| compound | symmetry | system | functional | remark | result |
|---|---|---|---|---|---|
| CsTeSe3 | P21/c | Se vacancy, site 4e at 0.35 0.01 0.71, in the growth that favours it most | r²SCAN+rVV10 with HSE06 band edges | further charges may be stable | formation energy with Fermi level in mid gap 0.50 eV |
| tetragonal SrZrO3 | I4/mcm | (101) surface, ending in half a plane of SrO over O | r2SCAN | - | outer atoms move out from slab middle (O) -0.32 Å; outer atoms move out from slab middle (Sr) -0.03 Å |
| monoclinic In₃TeCl₇ | Cm, #8 | - | HSE06 | - | calculated layer band gap 3.45 eV |
| cubic ordered Cd₀.₇₅Zn₀.₂₅S | P4̄3m, #215 | N_S | HSE06 | - | transition level above valence band (+3/+2) 0.20 eV; transition level below conduction band (+3/+2) 2.14 eV; transition level above valence band (0/-1) 0.60 eV; transition level below conduction band (0/-1) 1.73 eV |
| monoclinic Y₂CoF₈ | C2/m, #12 | (111̄) face, top layer F, then YF, F and F, from the bulk band edges | r²SCAN+U | - | electron affinity 2.98 eV |
| Ta2Pt3S8 | Pbam | neutral Pt vacancy, site 2a at 0 0 0, Pt-rich | r2SCAN | - | unrelaxed formation energy 3.15 eV; change of net moment 0.0 μB |
| monoclinic LaEr₃S₆ | P2₁/m, #11 | (100) face, top layer S, then Er and S, from the bulk band edges | r2SCAN | 4f levels left out | ionization energy 5.36 eV |
| cubic K₂LiGaF₆ | Fm3̄m, #225 | Ba_K | r²SCAN with HSE06 band edges | - | unpaired electrons (charge +1) 0.00; unpaired electrons (charge 0) 1; unpaired electrons (charge -1) 0.00 |
| orthorhombic ordered GeTe₀.₂₅Se₀.₇₅ | Pmn2₁, #31 | (110) face, top layer half a layer of Te, then Ge, from the bulk band edges | HSE06 | - | ionization energy 4.81 eV |
| dmitryivanovite (monocalcium aluminate) | - | Hᵢ | HSE06 | - | transition level above valence band (+1/-1) 4.42 eV; transition level below conduction band (+1/-1) 1.84 eV |
| orthorhombic lanthanum gallate | - | - | r2SCAN | - | nearest neighbours (Ga–O) 1.98 Å; nearest neighbours (La–O) 2.41 Å |
| monoclinic Ag₄CdGe₂S₇ | Cc, #9 | V_Cd[0], Cd-rich | r2SCAN | - | unrelaxed formation energy 3.47 eV; change of net moment 0.0 μB |